First-principles data

PBEsol gives lanthanum-doped o-HfO₂ (Pbcn), dopant content 12.5% of cation sites, compensating oxygen-vacancy content 3.12% of oxygen sites (on a (001) polar-phase template at -2% epitaxial strain, in its own energetically favored orientation, one Hf₂₈La₄O₆₂ quasirandom configuration) (remark: not checked against measurements; the polar phase is strongly distorted) a relative energy (polar Pca2_1 film = 0) of 24.1 meV per formula unit.
r2SCAN+rVV10 predicts that one Ag adatom on strained Ta(110) (εxx = εyy = +3%) (remark: the program warned about an electronic state) has a closest Ta separation at the diffusion saddle point (lowest-barrier hop) of 2.71 angstrom, an adatom height at the transition state of the easiest hop, relative to the clean surface's outermost atom of 2.21 angstrom, a Bader charge in the transition state (TS) of the easiest hop of -0.41 e and an absolute value of the Hirshfeld-projected spin moment on the adatom, easiest-hop TS of 0.00 Bohr magnetons.
RPBE on r2SCAN geometries gives Sc impurity in NiSi (space group Pnma) (chemical-potential range limited by precipitation of the pure elements or by vacancies forming spontaneously, without other compounds as competing phases) (remark: the same calculation in r2SCAN missed its lab check; this route is in doubt) an equilibrium activation energy for diffusion by the Ni vacancy mechanism, relative to its most stable site (Ni-rich limit) of 5.88 eV and an equilibrium activation energy Q for diffusion via Ni vacancies in the Si-rich limit, measured from its lowest-energy site of 3.10 eV.
r2SCAN+rVV10 on r2SCAN geometries gives cleavage fracture on a (100) plane decorated with As_Cu substitutional defects in Cu (space group Fm3̄m) (Γ_As = 3.92 nm⁻² (1 per 4 primitive 2D cells), cell charge q = 0, cleaved between atomic planes spaced by 1.79 Å) (remark: the same calculation in r2SCAN missed its lab check) a change in relaxed work of separation per As atom (bulk-to-surface segregation energy, negative if embrittling) of -1.24 eV and a relative shift of the relaxed separation work from the pure-crystal value of -19.1 %.